Computed values

| compound | space group | system | method | remark | result |
|---|---|---|---|---|---|
| amorphous InGaZnO4 (cooled at 270 K/ps) | - | O atom (bonded to 2 In and 1 Zn; 2.98 Å from the defect) at an O vacancy with one H 3.5 Å away (charge -1; as H on metal; the missing O was bonded to 1 In and 3 Zn; the metals nearest to the vacant site are In at 1.6 Å, In at 1.8 Å, Zn at 2.0 Å, Zn at 3.6 Å and In at 3.9 Å) | LAK on r²SCAN geometries | such values missed their lab check; a learned potential made the glass; metals trap two of the electrons, and in HSE06 such forms are almost never as stable as charge +1; includes a lasting rearrangement of the glass | C_Q (e²qQ/h) of ¹⁷O 3.49 MHz |
| GeO2/Ge(001) | - | interstitial H (charge 0; spin moment 1 μB; 3.7 Å into the amorphous GeO2 from the interface; nearest its centre are H at 0.0 Å, O at 1.0 Å and O at 1.8 Å) in a stack | PBEsol on HSE06 geometries | atoms' shifts narrowly missed their lab check; one small model of the interface; the H stays a proton, with its electrons on the stack's own atoms | defect-induced initial-state ΔEB(O 1s) for one atom at a distance of 1.0 Å from the defect center 0.37 eV; defect-induced initial-state ΔEB(O 1s) for one atom at a distance of 1.8 Å from the defect center 0.41 eV; defect-induced initial-state ΔEB(Ge 2p) for one atom at a distance of 2.3 Å from the defect center 0.04 eV; defect-induced initial-state ΔEB(Ge 2p) for one atom at a distance of 2.7 Å from the defect center 0.20 eV; defect-induced chemical shift of the oxygen 1s binding energy (initial state, one atom, lower-valued of 2 environments at 2.8 Å from the defect centre) 0.01 eV; initial-state contribution to the defect-induced O 1s binding-energy shift ΔEB of an individual atom 2.8 Å from the defect center (algebraically higher of 2 distinct shifts at that distance) 0.15 eV |
| Ga7AlAs8 | F-43m | Ge on As's site, an ordered alloy, on the 16e site with 4 Ga neighbours at a mean 2.46 Å | DFT-HSE06 | spin-orbit coupling matters here, and is left out; may be too deep; not checked against measurements | transition level ε(0/-) measured from the VBM 0.18 eV; transition level ε(0/-) measured down from the CBM 1.31 eV |
| the reaction SiH2Cl2* → SiHCl2* + H* on Ru/Si-terminated CsCl-type RuSi(110) precovered with 6.2 CO per nm² | - | 0.97 nm² cell | RPBE//rev-vdW-DF2 | not checked against measurements | ΔrE for separately adsorbed species -0.26 eV |
| H* on chd-precovered Ru(10-15) (1.2 chd nm⁻²) | - | 1.69 nm² cell, chd: 1,3-cyclohexadiene | RPBE//rev-vdW-DF2 | the same calculation in rev-vdW-DF2 missed its lab check on clean surfaces; the clean surface's cell may differ in width | weakening of adsorption relative to the clean surface (positive if weaker) 0.03 eV |
| product complex of the gas-phase ligand exchange Ir(hfac)(CO)2 + BH3 → IrH(CO)2 + BH2OC(CF3)(CHC(CF3)(O)) | - | singlet; hfac: hexafluoroacetylacetonate | PBE0-D3(BJ)//ωB97X-D3(BJ) | not checked against measurements | relative enthalpy ΔH at 298 K (isolated reactants taken as zero) -90.9 kJ mol⁻¹ |
| bixbyite diindium trioxide | Ia-3 | nearest-neighbor Sn_In–Va_In pair, 6-fold O-coordinated In site (mean distance 2.18 Å) and 6-fold O-coordinated In site (mean distance 2.19 Å), total magnetic moment 1 μB for q = -1 and 0 μB for q = -2, metastable configuration for q = -2 | HISS | one charge is never the lowest (negative U); the host also self-traps holes; from an extrapolated curve; such barriers missed their lab check, and real ones can be far lower | classical hole capture barrier at charge -2 from the configuration coordinate diagram 0.22 eV |
| a-In-Zn-O (cation ratio In:Zn = 5:1) | - | 12 non-hydroxyl O atoms (those within 4 Å of the defect) at interstitial H (charge -1; as a hydroxyl; nearest metals Zn at 2.2 Å, In at 2.4 Å, In at 2.5 Å, In at 2.7 Å and In at 3.1 Å) | DFT-r2SCAN | not checked against measurements; a learned potential made the glass; the structure isn't a minimum in HSE06; it may ionize in a larger cell; metals trap two of the electrons, and in HSE06 such forms are almost never as stable as charge +1; includes a lasting rearrangement of the glass; without the cell's charged background, about 0.2 eV higher per unit of positive charge | average initial-state O 1s core-level binding energy shift relative to the same atoms in the defect-free structure 0.00 eV |
| orthorhombic (Pca2_1) Hf0.5Zr0.5O2(001) ferroelectric capacitor with W(110) electrodes at zero bias | - | N = 8 cation planes, ordered solid solution, bcc W coherently strained to the film, abrupt single-domain slab, polarization measured from cubic Fm-3m fluorite, P along bottom→top, one O atom inserted between cation planes 6 and 7 from the bottom, one O per 79 Å² in-plane, neutral cell, planes indexed from the interface the polarization points away from | r²SCAN+rVV10 | not checked against measurements; the added atom left the layer that it was put in | PDOS of cation plane 7 at the Fermi level 0.0073 per eV per cation; PDOS of cation plane 8 at the Fermi level 0.19 per eV per cation |
| a-SiO2 (4.1 OH/nm²) | - | I atom (in I2Ti; bonded to Ti; one of 2 alike) of the adsorbed product of the step O-H* + O-TiI3* → (O)2TiI2* + HI (earlier: TiI4 binds at O-H and loses I as HI), areal coverage of 0.69 per square nanometer | HSE06 ΔSCF on r²SCAN+rVV10 geometries | not checked against measurements; one small patch, and a learned potential made the glass; the surface is metastable, as it has a lower form; the product may have lower forms | core-level I 3d5/2 binding-energy shift (relative to I bonded to Ti in gaseous titanium tetraiodide) -0.53 eV |
| vacancy-compensated Zn-doped Pca2₁ ZrO2, Zn on 3.12% of cation sites and vacancies on 1.56% of O sites | - | (001) film, equibiaxial strain 0%, one SQS realization (Zr31ZnO63), lowest unconstrained path found for polarization switching in 32 f.u. | r²SCAN+rVV10 | not checked against measurements | ferroelectric switching barrier 26.8 meV per formula unit |
| PSG with a cation fraction P/(P + Si) of 1/9 (model Si32P4O74) | - | reaction Si-O + H2S → Si-SH + H-O of one molecule with one Si-O bond, representative scissile bond of 1.62 Å, attacked Si center 4-fold coordinated by O, departing O 2-fold by Si with a bond angle of 141° | r²SCAN+rVV10 | the glass is a bond-switching model | ZPE correction to the energy of the reactant complex (relative to the isolated molecule and pristine glass) 0.13 eV |